bare amorphous Al2O3, C atom (in C5H7O2; bonded to H and 2 C) of reacted acetylacetone (enol) (split into C5H7O2 (on Al) and H (on O)), coverage 0.90 per nm²
functional: HSE06 ΔSCF on r2SCAN+rVV10 geometries
remark: not checked against measurements; one small patch, and a learned potential made the glass; other products may be lower
C 1s BE shift (ref. C bound to H and 2 C in Hacac vapor): 0.43 eV

the reaction SiH2I2* → SiHI2* + H* on Si-terminated PtSi(011) (axes b < a < c) precovered with 15.8 Si per nm², 1.58 nm² cell
functional: optB88-vdW//rev-vdW-DF2
remark: the same calculation in rev-vdW-DF2 missed its lab check on clean surfaces' barriers; the search may have missed a lower arrangement of the layer
activation energy (E_a) relative to the adsorbed reactant state: 0.54 eV
apparent activation energy relative to the gas-phase reactant: -0.19 eV

clean Ti(0001), surface Ti atom (bonded to 9 Ti, and to Cl of the adsorbate; level with the adsorbate-free surface's top heavy atom; one of 5 alike) beside the adsorbed product of the step MoCl5 → MoCl4* + Cl*, adsorbed at a surface density of 0.84 × 10¹⁴ per cm²
functional: r2SCAN on r2SCAN+rVV10 geometries
remark: the product may have lower forms
ground-state Bader charge of Ti: 0.06 e
Bader charge of Ti with the core hole (hole charge included): -0.69 e
max–min spread in initial-state Ti 2p3/2 chemical shifts among like atoms: 0.20 eV

amorphous phase of In-Ga-Zn-O with 3:1:1 cation stoichiometry, O atom (bonded to 4 In at 2.10 to 2.46 Å), pristine structure from quench run 6
functional: LAK on r2SCAN geometries
remark: such values missed their lab check; a learned potential made the glass
¹⁷O NMR quadrupolar coupling parameter C_Q: 2.38 MHz

α-quartz SiO2(10-10) with 7.6 vicinal silanols per nm², gain peak (mostly the antisymmetric C-H stretch of CH3 bonded to Si) in the infrared difference spectrum (after less before, reacting groups only, field normal to the surface, 20 cm-1 line width) of the step O-H* + SiMe3(NMe2) → O-SiMe3* + HNMe2, 1.3 nm² cell
functional: r2SCAN+rVV10
remark: not checked against measurements; the product may have lower forms
integrated absorption intensity A gained per cell, as for one IR line of equal height: 8.7 km/mol

gaseous BMeCl, name: chloro(methyl)boron
functional: binary-encounter-Bethe (BEB) theory on G0W0 levels//ωB97X-D3(BJ)
remark: not checked against measurements
electron-impact TICS at 70 eV: 8.60 Å²
electron-impact TICS at 100 eV: 8.22 Å²
electron-impact TICS at 200 eV: 6.33 Å²
electron-impact TICS at 500 eV: 3.62 Å²
electron-impact TICS at 1000 eV: 2.17 Å²

amorphous Ga-Zn oxide (Ga:Zn = 1:5), Ga atom (bonded to 4 O; 3.29 Å from the defect) at an O vacancy (charge +2; the missing O was bonded to 2 Ga and 1 Zn; nearest metals Zn at 2.3 Å, Ga at 2.9 Å, Ga at 2.9 Å, Zn at 3.0 Å and Zn at 3.2 Å)
functional: r²SCAN
remark: not checked against measurements; a learned potential made the glass; includes a lasting rearrangement of the glass; without the cell's charged background, about 0.2 eV higher per unit of positive charge; with the core hole its sign may differ
Ga 1s binding energy shift in the initial-state approximation, relative to the Ga mean in the pristine film: 0.22 eV
initial-state contribution to the Ga 1s binding energy shift, referenced to the same atom with no defect present: 0.20 eV

clean Rh(111), C atom (in CH3Al; bonded to 3 H and Al) of the adsorbed product of the step AlMe2* → AlMe* + Me* (earlier: AlMe3 monomer dissociates at its bond to Me), adsorbed at a surface density of 1.01 × 10¹⁴ per cm²
functional: r2SCAN on r2SCAN+rVV10 geometries
remark: the product may have lower forms
ground-state Bader charge of C: -0.71 e
Bader charge of C with the core hole (hole charge included): -1.37 e
change in adsorbate Bader electron population from the ground state to the core-hole state (overestimates electron transfer): 0.72